With HSE06, we obtain for boron replacing oxygen in ferroelectric orthorhombic hafnium oxide (4a site, nearest neighbours 3 Hf + 1 O, d_avg = 2.21 Å) (remark: a charge may not be stable; the host's gap may be too narrow) an E(3+/2+) - E_VBM of 3.86 eV, an E_CBM - E(3+/2+) of 2.21 eV, an E(2+/+) - E_VBM of 3.91 eV, an E_CBM - E(2+/+) of 2.16 eV, an E(+/0) - E_VBM of 4.11 eV and an E_CBM - E(+/0) of 1.96 eV.
With DLPNO-CCSD(T)/CBS//B3LYP-D4 plus ωB97M-V/SMD solvation, we obtain for the aqueous reaction HF + SiH3Br → HBr + SiH3F (undissociated molecules at 1 mol/L in pure water, no explicit solvent) (remark: checked against only a few measurements; the continuum hydrates HF too weakly) a change in Gibbs energy on reaction at 25 °C of -26.0 kJ mol⁻¹.
With HSE06 on r2SCAN geometries, we obtain for a Zn atom (neighbours O at 1.94, 1.99, 2.02 and 2.02 Å; nearest metal Zn at 2.89 Å; 4.64 Å from the defect) at an O vacancy (charge +1; the missing O was bonded to 2 Ga and 1 Zn; nearest metals Ga at 1.5 Å, Zn at 2.3 Å, Ga at 2.4 Å, Ga at 3.0 Å and Ga at 3.1 Å) in amorphous Ga-Zn-O with Ga:Zn = 2:1 (remark: not checked against measurements; a learned potential made the glass; the isotropic part lacks core polarization; this form is never the stable one in HSE06) an isotropic part of the ⁶⁷Zn hyperfine interaction of 11.3 MHz, a principal ⁶⁷Zn hyperfine coupling constant of smallest magnitude of 10.6 MHz, an intermediate-magnitude ⁶⁷Zn A-tensor principal component of 11.1 MHz and a largest-magnitude principal value of the ⁶⁷Zn hyperfine tensor of 12.2 MHz.
Calculations on gaseous ScH3 (name: scandium trihydride) with ωB97X-D3(BJ) yield a Hirshfeld partial charge on scandium of 0.71 e and a net charge on each H atom from Hirshfeld population analysis of -0.24 e.
With r2SCAN, we obtain for Co segregated to the Σ11 (113)[1-10] symmetric tilt GB in face-centred cubic Ir (solute coverage 1.17 atoms/nm²) (remark: this method missed its lab check) an energy change on moving the solute from its most stable bulk Ir site to the most stable segregation site (negative if bound) of -0.12 eV.
With PBEsol (partly with r2SCAN force constants) + T-matrix and Boltzmann transport, we obtain for nitrogen replacing oxygen in β-gallium oxide [C2/m] (O site (CN = 3, shared by two Ga tetrahedra), charge-neutral, spin 2S = 1, 1x10^20 defects per cm³) (remark: the same calculation in r2SCAN missed its lab check; leaves out scattering by the defect's spin or reorientation) a mean defect scattering rate of 1.5 THz phonons of 0.17 ns⁻¹, a mean defect scattering rate of 2 THz phonons of 0.70 ns⁻¹, a mean defect scattering rate of 3 THz phonons of 2.2 ns⁻¹, a mean defect scattering rate of 4 THz phonons of 14 ns⁻¹ and a mean defect scattering rate of 6 THz phonons of 34 ns⁻¹.
With PBE0-D3(BJ), we obtain for the gas-phase reaction Al(CH3CH2CH2CH2)(CH3)2 → AlH(CH3)2 + CH3CH2CHCH2 (remark: the same calculation in ωB97M-V missed its lab check) a Δ_rH(298 K) of 129.0 kJ mol⁻¹ and a ΔS at 298 K and 1 bar of 175 J/(mol K).
With rev-vdW-DF2//r2SCAN+rVV10, we obtain for SiH(NMe2)3 adsorbed on bare anatase TiO2(101) (coverage 0.86 per nm², reacted: its Si on 1 O, rearranged, and in the adsorbate 1 Si-H bond opened and 1 N-H bond formed) (remark: not checked against measurements; electrons probably enter the slab's conduction band, so it's sensitive to the cell and method; other products may be lower) an adsorption energy with surface reaction, referenced to the gas-phase molecule (exothermic negative) of -1.78 eV.
Calculations on the band of the umbrella of CH3 bonded to Si (one mode per cell) at the reacting site before the step SiH2CH3* → SiH* + CH4(g) (at two bonded surface atoms (Si-SiH2CH3 and Si-H)) on Si(110) surface with all other sites capped by H (cell covering 1.3 square nanometres) with r2SCAN+rVV10 (remark: not checked against measurements; this method's intensities are noisy on Si and Ge, and weak ones by twofold or more) yield a per-cell infrared absorption intensity for light polarized normal to the surface of 2.1 km/mol.
With LAK on r2SCAN geometries, we obtain for an O atom (bonded to 1 In and 3 Ga; 3.28 Å from the defect) at interstitial H (charge -1; as H on metal; nearest metals In at 1.8 Å, In at 2.0 Å, In at 3.0 Å, Ga at 3.0 Å and Zn at 3.2 Å) in amorphous multicomponent oxide with In, Ga and Zn cations in a mole ratio of 2:1:2 (remark: such values missed their lab check; a learned potential made the glass; usually not the lowest form at this charge) a ¹⁷O quadrupole coupling constant (C_Q) of -1.85 MHz.
Calculations on yttrium replacing aluminum in aluminum nitride (AlN) (ground-state structure at each charge state q) with DD-r2SCAN (remark: not checked against measurements) yield a relaxation volume for q = +1, E_F at the VBM of 12.4 Å3, a ΔV_rel (q = +1, E_F = E_C) of 19.4 Å3, a strain derivative of the defect formation energy, dE_f/dε, for biaxial tension in the (001) plane, q = +1, E_F at the VBM of -200 meV/%, a rate of change of the formation energy with uniaxial-stress tensile strain along [100], q = +1, Fermi energy at the valence band edge, lowest value over orientations of -75 meV/% and a max. dE_f/dε over orientations (uniaxial stress ∥ [100], tensile ε > 0, q = +1, E_F = E_VBM) of -62 meV/%.
With r2SCAN, we obtain for the arsenic interstitial in Al7ScN8 [Cm] (ordered alloy) a Bader charge of the As atom in charge state +5 of 2.22 e, a Bader charge of the As atom in charge state +3 of 1.25 e, a Bader charge of the As atom in charge state +1 of -0.04 e, a Bader charge of the As atom in charge state 0 of -0.48 e and a Bader charge of the As atom in charge state -1 of -1.14 e.
Calculations on Co6MgGe6 [P6/mmm] (crystal structure from r2SCAN) with r2SCAN with spin–orbit coupling + Boltzmann transport with a constant mean free path (remark: not checked against measurements) yield a three-axis average of the transverse orbital MR at a field-mean free path product of 100 T nm of 2.0 %, a three-axis average of the transverse orbital MR at a field-mean free path product of 1000 T nm of 34 %, an orbital magnetoresistance with field parallel to current (average of three axes, B times mean free path = 100 T nm) of 1.2 % and an orbital magnetoresistance with field parallel to current (average of three axes, B times mean free path = 1000 T nm) of 17 %.
With HSE06-D3(BJ)//r2SCAN+rVV10 with a ωB97M-V cluster correction, we obtain for the etch step (*O)3Zr(OH) + HF(g) → (*O)3ZrF + H2O(g) (HF replacing OH; Zr in place of the reacting Si atom) on low-cristobalite SiO2(101) carrying 4.9 single silanol (≡Si–OH) sites per nm² (computational cell spanning 1.63 nm² in the surface plane) (remark: r2SCAN+rVV10 missed its lab check on barriers; a barrierless path may exist; a higher saddle may lie on the way; the saddle covers only a later part of the step; the saddle covers only part of the step) an energy barrier for the back reaction from the adsorbed product complex of 0.03 eV.
Calculations on oxygen vacancy (V_O) close to the interface between amorphous Al2O3 and amorphous In3GaZn2O8 (at a depth of 2.3 Å in amorphous In3GaZn2O8 from interface 1, with 2 Ga and 1 Zn nearest neighbors) with HSE06 (remark: one site in one model) yield a net spin moment, q = +2 of 0.00 Bohr magnetons and a shortest distance between neighbouring atoms across the vacancy, Ga-Zn, charge state +2 of 2.93 angstrom.
Calculations on scandium replacing indium in cubic indium oxide (charge +1, spin 1/2, on the In site with 6 O at a mean 2.19 Å, about C1 symmetry, nucleus: In with 6 O at 2.12 to 2.21 Å, 2.21 Å from the atom with the most spin) with HSE06 (remark: the isotropic part lacks core polarization) yield a principal ¹¹⁵In hyperfine coupling constant of smallest magnitude of -125 MHz, a ¹¹⁵In A-tensor principal component (middle in magnitude) of -126 MHz and a largest-magnitude principal value of the ¹¹⁵In hyperfine tensor of -137 MHz.
Calculations on PbAgY [P-62m] with r2SCAN yield a lattice parameter along the a axis of 7.536 angstrom and a cell length c of 4.504 angstrom.
With rev-vdW-DF2//r2SCAN+rVV10, we obtain for the reaction Ru(EtCp)2 → C14H17Ru* + H* (by C-H scission; Ru(EtCp)2 = bis(ethylcyclopentadienyl)ruthenium) at a full inhibitor layer of pentanenitrile (bound by BuCN → C5H8N* + ½ H2; 2.5 per nm²) on clean Ru(0001) (cell footprint 1.57 nm²) (remark: not checked against measurements; an unconfirmed saddle) a ΔE‡ relative to the separated reactants of 0.32 eV, a barrier height measured from the adsorbed state of 1.09 eV and an E_TS(inhibited) − E_TS(uninhibited), each at its best site of 2.15 eV.
With harmonic transition-state theory on optB88-vdW//rev-vdW-DF2, we obtain for the dissociation of adsorbed CH3C into adsorbed CH2C and H on the Al/Ir-terminated IrAl(110) surface (remark: the same calculation in rev-vdW-DF2 missed its lab check on barriers) a log₁₀ of the forward rate constant k_f (s⁻¹) at 200 °C of 4.0, a log₁₀ of the forward rate constant k_f (s⁻¹) at 300 °C of 5.4, a log₁₀ of the forward rate constant k_f (s⁻¹) at 400 °C of 6.3 and a common logarithm of the rate constant of the back reaction in s⁻¹ per site, at 300 °C and unit coverages of 5.1.
With HSE06, we obtain for a carbon–silicon divacancy in 3C-silicon carbide [F-43m] (ground-state structure at each charge state q) (remark: not checked against measurements) a variation in defect formation energy with Fermi level at the top of the valence band, charge state -1, isotropic volume change of -1.5% of -40 meV, a variation in defect formation energy with Fermi level at the top of the valence band, charge state -1, isotropic volume change of +1.5% of 16 meV, an E_f(ε) − E_f(0) for charge state q = -1 with E_F at the VBM, biaxial strain ε = -2% in the (001) plane, most favorable orientation of -341 meV, an E_f(ε) − E_f(0) for charge state q = -1 with E_F at the VBM, biaxial strain ε = +2% in the (001) plane, most favorable orientation of -285 meV, a strain-induced shift in formation energy for the lowest-energy defect orientation, uniaxial stress along [110], -1% strain, q = -1, E_F = E_VBM of -150 meV and a strain-induced shift in formation energy for the lowest-energy defect orientation, uniaxial stress along [110], +1% strain, q = -1, E_F = E_VBM of -76 meV.
With transition-state theory on ωB97M(2)//PBE0-D3(BJ) with Lindemann falloff, we obtain for the gas-phase reaction Rh(EtCp)(cod) → Rh(CH3)(cod) + cyclo[C(CH2)CHCHCHCH] (cod: 1,5-cyclooctadiene) (remark: the same calculation in ωB97M-V missed its lab check on main-group rates; the saddle lies below the separated products; a bond opens before this saddle, over an unknown barrier) a log k upper limit (base 10, k in s⁻¹) at 300 °C and 100 Pa N2 of -13.0.
Calculations on the gas-phase dissociative ionization e⁻ + AlMe(OH2) → Al(OH2) + CH3⁺ + 2 e⁻ with r2SCAN-D4//ωB97X-D3(BJ) (remark: not checked against measurements; a structure keeps a stray imaginary mode) yield a 0 K thermochemical threshold energy of 12.93 eV.
Calculations on the gas-phase reaction Cu(OEt) → CuH + MeCHO with transition-state theory on ωB97M(2)//PBE0-D3(BJ) (remark: not checked against measurements) yield a log10 k∞ (s⁻¹) at 200 °C of 1.6, a log10 k∞ (s⁻¹) at 300 °C of 3.7 and a log10 k∞ (s⁻¹) at 400 °C of 5.1.
Calculations on a C atom (in C2H5O; bonded to 2 H, O and C) of reacted EtOH (split into C2H5O (on Si) and H (on N)) on beta-Si3N4 (0001) (clean surface) (areal coverage of 0.67 per square nanometer) with HSE06 ΔSCF on r2SCAN+rVV10 geometries (remark: its lab check passed, but had no case like this; the surface is metastable, as it has a lower form; other products may be lower) yield a binding energy E_b of the carbon 1s level with respect to the vacuum level of the surface without adsorbates (calibrated to one measured line) of 291.33 eV.